{"formula": "Zn solute at the Σ13 (510)/[001] symmetrical tilt grain boundary of fcc Cu", "case": "substituting for Cu 2.2 Å from the boundary plane, one solute atom per 0.98 nm²", "xc": "r2SCAN", "remark": "this method missed its lab check", "solute binding energy relative to a substitutional site in bulk Cu, negative if bound [eV]": -0.06}
{"formula": "near-interfacial O vacancy in the Al2O3/InP(001) heterostructure (In-terminated substrate)", "case": "3.3 Å into the amorphous Al2O3 from interface 2, the lower cation-terminated (001) face of InP against Al2O3, at a site bonded to 3 Al, Fermi level at the VBM of InP, against O2 molecules", "xc": "HISS", "remark": "one site in one model; a nearby site is lower; a lower state of another sort isn't counted; includes a wider rearrangement of the stack; a lower structure may be missing; not checked against measurements", "defect formation energy E_f for q = +2 [eV]": 3.31}
{"formula": "a-InGaO (In:Ga = 3:1)", "case": "O atom (bonded to 2 In and 1 Ga; 3.19 Å from the defect) at an O vacancy (charge +2; the missing O was bonded to 3 In; nearest metals In at 2.2 Å, In at 2.3 Å, In at 2.4 Å, Ga at 3.6 Å and Ga at 3.8 Å)", "xc": "LAK on r2SCAN geometries", "remark": "such values missed their lab check; a learned potential made the glass; includes a lasting rearrangement of the glass", "¹⁷O C_Q [MHz]": 4.44}
{"formula": "arsenic on the gallium site near the Al2O3/arsenic-terminated In0.5Ga0.5As(001) interface", "case": "5.4 Å into the In0.5Ga0.5As from interface 2, the lower As-terminated (001) face of In0.5Ga0.5As against Al2O3, at a site bonded to 4 As", "xc": "HSE06", "remark": "one site in one model; this method missed its lab check", "(+1/0) charge transition level above the VBM of amorphous Al2O3 [eV]": 3.89, "E_C − E_t (+1/0, a-Al2O3) [eV]": 1.55}
{"formula": "wurtzite GaN", "sg": "P63mc", "case": "Sc on Ga's site next to interstitial N, charge +2, spin 1/2, about Cs symmetry, nucleus: Ga with 4 N at 1.89 to 2.04 Å, 2.04 Å from the atom with the most spin, mean of 2 alike", "xc": "HSE06", "remark": "the isotropic part lacks core polarization", "gallium-69 contact hyperfine constant [MHz]": 26.3, "anisotropic part (A∥ − a_iso)/2 of the ⁶⁹Ga hyperfine interaction [MHz]": 21.0}
{"formula": "amorphous mixed oxide of indium, gallium and zinc in the atomic proportions 1:2:1", "case": "O atom (bonded to 1 In, 2 Ga and 1 Zn at 1.88 to 2.26 Å), defect-free, quenched sample 7", "xc": "LAK on r2SCAN geometries", "remark": "such values missed their lab check; a learned potential made the glass", "¹⁷O C_Q [MHz]": 3.11}
{"formula": "bare (010)-oriented β-Ga2O3 surface", "case": "surface Ga atom (bonded to 3 O, and to Cl of the adsorbate; 0.1 Å below the adsorbate-free surface's top heavy atom; Ga-O 1.80 to 1.88 Å, Ga-adsorbate Cl 2.27 Å) beside reacted SiHCl3 (split into Cl2HSi (on Ga and O) and Cl (on Ga)), coverage 0.73 per nm²", "xc": "r2SCAN ΔSCF on r2SCAN+rVV10 geometries", "remark": "its lab check passed, but had no case like this; the surface is metastable, as it has a lower form; its calibration, in a metal, may not carry over; other products may be lower", "binding energy E_b of the gallium 2p3/2 level with respect to the vacuum level of the surface without adsorbates (calibrated to one measured line) [eV]": 1124.09}
{"formula": "hexagonal lanthana", "sg": "P-3m1", "case": "Fe_La defect, charge +3, spin 2, about C1 symmetry, nucleus: O with 1 Fe at 1.73 Å and 3 La at 2.65 to 2.79 Å, 1.73 Å from the atom with the most spin", "xc": "PBEsol on HSE06 geometries", "remark": "this charge is never the stable one; a lower, rearranged state exists; not a gapped ground state in this method; the sign means little, as η is near 1", "¹⁷O quadrupole coupling constant [MHz]": -1.86}
{"formula": "extra Sr atom in hydrogenated amorphous silicon carbide (SiC:H) with 42% H", "case": "mean over cells' lowest sites", "xc": "r2SCAN", "remark": "not checked against measurements; the glass is a bond-switching model; a charge between them is left out, as it didn't stay on the guest", "(2+/0) level relative to the valence band maximum [eV]": 0.95}
{"formula": "F-covered α-cristobalite SiO2(101), 4.9 F per nm²", "case": "ligand transfer F* + HCOOH → HCOO* + HF, which hands HCOO to a top Si atom (originally bonded to 3 O and 1 F), 1.63 nm² cell", "xc": "ωB97M-V//r2SCAN+rVV10", "remark": "not checked against measurements", "reactant adsorption energy before reaction (negative means binding) [eV]": -0.44, "reaction energy from the separated reactants to the separated products [eV]": 0.51, "reaction energy with products still adsorbed, relative to the separated reactants [eV]": 0.07, "E_des of the gaseous product [eV]": 0.44}
{"formula": "hafnium orthosilicate", "sg": "I4_1/amd", "case": "Mn_Si defect", "xc": "r2SCAN with HSE06 band edges", "remark": "less sure for a partly filled d or f shell; a lower state may be missing; a charge may not be stable; the carriers may be the host's own; the host's gap may be too narrow; this method missed its lab check", "(3+/2+) level relative to the valence band maximum [eV]": 0.04, "(3+/2+) level's depth below the conduction band minimum [eV]": 7.20}
{"formula": "gallium(III) phosphide", "case": "Cr_Ga defect, charge -2, spin 5/2, about Td symmetry", "xc": "DD-PBE0 on HSE06 geometries", "N↑ − N↓ summed over all Cr atoms [electrons]": 4.11, "N↑ − N↓ summed over all Ga atoms [electrons]": 0.43, "N↑ − N↓ summed over all P atoms [electrons]": 0.46}
{"formula": "Si2H6* + Cl* -> SiH3SiH2* + HCl* on Co/Si-terminated CoSi2 (110)", "xc": "harmonic transition-state theory on RPBE//rev-vdW-DF2", "remark": "a bond is so stretched that an adsorbate may be little more than its pieces; only an estimate, as no saddle converged; a reactant or product has no intact minimum", "300 °C reverse rate constant per site at unit coverages, log10(k/s⁻¹)": 1.3}
{"formula": "SWSe/SeWS bilayer of Janus WSSe in the AbA BcB configuration", "case": "at -2% biaxial strain, sites lettered from the bottom, anions in capitals", "xc": "HSE06-D3(BJ) on r2SCAN+rVV10 geometries", "remark": "not checked against measurements", "change in electrostatic potential from the bottom vacuum to the top vacuum [mV]": -26.8}
{"formula": "SiH4(a) → SiH3(a) + H(a) on the Mo(321) surface with a preadsorbed fluorine density of 10.8 atoms/nm²", "case": "1.11 nm² cell", "xc": "harmonic transition-state theory on rev-vdW-DF2", "remark": "this method missed its lab check on clean surfaces' barriers; the layer rearranges into a higher form than its reference, and a lower one may exist; an adsorbed state may be short-lived; it may split as it lands; the saddle has no imaginary mode on a rigid slab", "log10 k_f(200 °C) in s⁻¹": 11.4, "log10 k_f(300 °C) in s⁻¹": 11.6, "log10 k_f(400 °C) in s⁻¹": 11.8}
{"formula": "hydroxylated monoclinic HfO2(-111), with 2.3 terminal OH and 2.3 bridging OH per nm²", "case": "surface O atom (bonded to 2 Hf, and to Ga of the adsorbate; 0.7 Å below the adsorbate-free surface's top heavy atom) beside the adsorbed product of the step O-H* + GaEt3 → O-GaEt2* + C2H6, coverage 0.76 per nm²", "xc": "r2SCAN ΔSCF on r2SCAN+rVV10 geometries", "remark": "its lab check passed, but had no case like this; the product may have lower forms", "binding energy E_b of the oxygen 1s level with respect to the vacuum level of the surface without adsorbates (calibrated to one measured line) [eV]": 535.01, "O 1s relative binding energy (substrate line set to zero) [eV]": -0.20, "O 1s core-level shift excluding final-state screening, relative to the same line of the substrate [eV]": -0.37, "final-state relaxation term in BE(O 1s) − BE(substrate O 1s) [eV]": 0.17}
{"formula": "clean GaAs(001) beta2(2x4)", "case": "reaction Sb(CH3)3(g) → Sb(CH3)2* + CH3* (dissociative adsorption) at the two atoms of one dimer (bare As and bare As), the dimer is a top one, 2.55 nm² cell", "xc": "transition-state theory on rev-vdW-DF2//r2SCAN+rVV10", "remark": "r2SCAN+rVV10 missed its lab check on barriers; a higher saddle may lie on the way; the adsorbed state is at another site", "log10 k (s⁻¹) for barrier crossing from the adsorbed state, 400 °C": -7.4, "log10 k (s⁻¹) for barrier crossing from the adsorbed state, 550 °C": -3.7, "log10 k (s⁻¹) for barrier crossing from the adsorbed state, 700 °C": -1.1}
{"formula": "bare cubic TaN(100), distorted", "case": "adsorbed atomic Cl, coverage 0.65 per nm²", "xc": "r2SCAN on r2SCAN+rVV10 geometries", "remark": "the thin slab distorts; the surface is metastable, as it has a lower form", "adsorbate-modified work function [eV]": 3.71}
{"formula": "beta-silicon nitride", "sg": "P6_3/m", "case": "Al_Si-Si_N, on the N site with 3 Si neighbours at a mean 1.73 Å, net spin 1 μB at charge +3 and 0 μB at charge +2, in a metastable form at charge +2", "xc": "HSE06", "remark": "one charge is never the lowest (negative U); such values missed their lab check", "relaxation energy in charge state +3, from the equilibrium geometry of charge state +2 [eV]": 1.12, "S_HR in charge state +3, from the geometry of charge state +2": 19, "effective phonon energy ħΩ in charge state +3, along the +3/+2 configuration coordinate [meV]": 51, "relaxation energy in charge state +2, from the equilibrium geometry of charge state +3 [eV]": 1.27, "S_HR in charge state +2, from the geometry of charge state +3": 25, "effective phonon energy ħΩ in charge state +2, along the +3/+2 configuration coordinate [meV]": 45}
{"formula": "zircon-type ZrSiO4", "case": "Co_i defect", "xc": "HSE06", "remark": "a lower state may be missing; a charge may not be stable; the carriers may be the host's own; this method missed its lab check", "lowest stable charge state [e]": -3}
{"formula": "In2O3 in the amorphous state", "case": "O atom (neighbours In at 2.09 Å (which has 6 O), In at 2.16 Å (5 O), In at 2.19 Å (5 O), In at 2.26 Å (6 O)), defect-free, quenched sample 7, 1 eV broadening, energy scale calibrated to ZnO's measured peak", "xc": "r2SCAN with half a core hole", "remark": "such values missed their lab check; a learned potential made the glass", "E_onset (O K-edge, σ = 0.25 Mb) [eV]": 531.54, "centre of gravity of the oxygen K-edge X-ray absorption spectrum over 528–548 eV [eV]": 538.66, "O K-edge NEXAFS peak position (1st of 3) [eV]": 533.5, "energy position of oxygen K-edge XANES peak 2 of 3 [eV]": 537.8, "oxygen K-edge NEXAFS peak position (3rd peak out of 3) [eV]": 540.1}
{"formula": "ordered Hf0.5Zr0.5O2", "sg": "Pc", "case": "Ta_Hf-H_i, polar orthorhombic phase, Hf and Zr in alternate (001) planes, charge +1, spin 1/2, about C1 symmetry, nucleus: O with 1 Ta at 2.13 Å, 2 Zr at 2.16 to 2.26 Å, 1 Hf at 2.26 Å and 1 H at 2.43 Å, 2.13 Å from the atom with the most spin", "xc": "HSE06", "remark": "this charge is never the stable one", "oxygen-17 hyperfine interaction tensor eigenvalue closest to zero [MHz]": 5.05, "¹⁷O principal hyperfine coupling constant (middle by magnitude) [MHz]": 6.17, "principal component of A(¹⁷O) with the largest absolute value [MHz]": -6.52, "core-polarization contribution to the ¹⁷O isotropic hyperfine coupling constant [MHz]": 1.65}
{"formula": "a-InZnO (In:Zn = 1:1)", "case": "Zn atom (bonded to 4 O; 3.75 Å from the defect) at interstitial H (charge -1; as H on metal; nearest metals Zn at 1.6 Å, Zn at 1.7 Å, In at 3.3 Å, Zn at 3.5 Å and In at 3.6 Å)", "xc": "r2SCAN", "remark": "such values missed their lab check; a learned potential made the glass; usually not the lowest form at this charge", "QCC C_Q for Zn-67 [MHz]": 17.5, "quadrupolar asymmetry parameter η_Q": 0.58}
{"formula": "reaction Cu(P(CH3)3)(Cp)* → Cu(cyclo[CCHCHCHCH])(P(CH3)3)* + H* on Al-terminated θ-CuAl2(001) precovered with 2.7 CH3CH(CH2)CH3 per nm²", "case": "1.83 nm² cell", "xc": "harmonic transition-state theory on optB88-vdW//rev-vdW-DF2", "remark": "the same calculation in rev-vdW-DF2 missed its lab check on clean surfaces' barriers; the barrier may be far too high, as the path may not begin at the reactant's lowest pose; the surface itself rearranges; the search may have missed a lower arrangement of the layer; may be too fast, as any rise to the separated fragments isn't counted", "decadic logarithm of the reactive sticking coefficient at 300 °C in the absence of blocking by the layer": 0.0}
{"formula": "a-InGaO (In:Ga = 2:1)", "case": "Ga atom (bonded to 4 O; 3.27 Å from the defect) at an O vacancy holding one H (charge -1; as H on metal; the missing O was bonded to 4 In; nearest metals In at 2.0 Å, In at 2.2 Å, In at 2.4 Å, In at 2.6 Å and Ga at 3.4 Å)", "xc": "r2SCAN", "remark": "such values missed their lab check; a learned potential made the glass; it may ionize in a larger cell; metals trap two of the electrons, and in HSE06 such forms are almost never as stable as charge +1; includes a lasting rearrangement of the glass", "nuclear quadrupole coupling constant C_Q of ⁷¹Ga [MHz]": 22.1, "quadrupolar asymmetry parameter η_Q": 0.66}
{"formula": "a Mo vacancy near the interface of amorphous SiO2 on monolayer MoS2", "case": "3.1 Å into the monolayer MoS2 from interface 1, at a site bonded to 6 S, Fermi level at the VBM of monolayer MoS2, against bcc Mo", "xc": "HSE06+D3(BJ)", "remark": "one site in one model; a broken-symmetry spin state; a hybrid's energy for a metal is a doubtful reference; not checked against measurements", "defect formation energy E_f for q = 0 [eV]": 7.85}
{"formula": "AlN(10-10), with one F on each top Al and one H on each top N", "case": "B atom (in BCl2; bonded to 2 Cl, and to F of the surface) of reacted BCl3 (split into BCl2F (with F from the slab, with no bond to the surface) and Cl (on Al)), coverage 1.08 per nm²", "xc": "r2SCAN ΔSCF on r2SCAN+rVV10 geometries", "remark": "not checked against measurements; other products may be lower", "B 1s binding energy shift relative to B bonded to 3 Cl in gas-phase BCl3 [eV]": 0.29, "initial-state term of ΔE_B(B 1s) relative to B attached to 3 Cl in BCl3 gas [eV]": 0.66, "core-hole screening part of the B 1s CLS relative to B coordinated to 3 Cl in an isolated BCl3 molecule [eV]": -0.37}
{"formula": "parallel bilayer of CdI2-type ZnBr2 on GaSe in AbbA BcA stacking", "case": "sites lettered from the bottom, anions in capitals, strained to a common lattice", "xc": "r2SCAN+rVV10", "remark": "not checked against measurements", "vertical separation between the closest atomic planes of neighboring layers [angstrom]": 3.321, "change in electrostatic potential from the bottom vacuum to the top vacuum [mV]": 69.1, "rigid-layer breathing mode frequency [1/cm]": 26.2, "electron transfer from the bottom layer to the top layer [×10¹² cm⁻²]": -1.63}
{"formula": "Na on free-standing pristine 1L 1H-WSe2 under +4% biaxial strain (tensile)", "case": "where it lands, in a periodic sheet of 81 atoms", "xc": "r2SCAN+rVV10", "remark": "the spin state depends on the k-mesh", "HOMO level, with the atom-side vacuum level as zero [eV]": -3.72, "lowest unoccupied level relative to vacuum on the atom side [eV]": -3.63}
{"formula": "reaction N2H4* → 2 NH2* on Ru(0001) precovered with 1.3 cod per nm²", "case": "1.59 nm² cell, cod: 1,5-cyclooctadiene", "xc": "rev-vdW-DF2", "remark": "this method missed its lab check on clean surfaces' barriers", "forward barrier E_a,fwd, referenced to the adsorbed reactant [eV]": 0.27, "E_TS − E(separately adsorbed products) [eV]": 2.03}
{"formula": "polar o-phase (Pca21) HfO2 (010) film with 6 layers of metal ions and vacuum on both sides", "case": "polar axis c, 2×1 cell, bare, doped with 1 Al for Hf and 1 interstitial H per 53 Å² cell, dopants in the second cation layer at the face with the higher vacuum level before doping", "xc": "LDA on r2SCAN+rVV10 geometries", "remark": "the same calculation in r2SCAN+rVV10 missed its lab check", "energy change on moving Al from the slab center to the given site (negative if downhill) [eV per Al]": -0.939}
{"formula": "MgF2 (110) surface", "case": "reaction Mg* + NMe3(g) → Mg(NMe3)* at a top Mg atom (originally bonded to 5 F), 1.58 nm² cell", "xc": "ωB97M-V//r2SCAN+rVV10", "remark": "not checked against measurements", "ligand-uptake reaction energy [eV]": -1.42}